Compound  Symmetry  Theory  Result
Zn5Be3S7Se  P3m1, #156  PBEsol  mh* (harmonic average over directions) 0.426 m_e; Hill-averaged shear modulus GH 39.37 GPa; Young's modulus (Voigt–Reuss–Hill average) 101.7 GPa; elastic stiffness coefficient c11 132.3 GPa; elastic stiffness coefficient c12 56.67 GPa
Ga3CuP2Se2  P-4m2, #115  PBEsol  mh* (harmonic average over directions) 0.188 m_e; Hill-averaged shear modulus GH 39.64 GPa; Young's modulus (Voigt–Reuss–Hill average) 101.7 GPa; elastic stiffness coefficient c11 139.6 GPa; elastic stiffness coefficient c12 33.73 GPa
AlGa2P2N  Imm2, #44  PBEsol  mh* (harmonic average over directions) 0.445 m_e
ordered Mg0.5Cd0.25Hg0.25Te  I-4, #82  GLLB-SC  mh* (harmonic average over directions) 0.330 m_e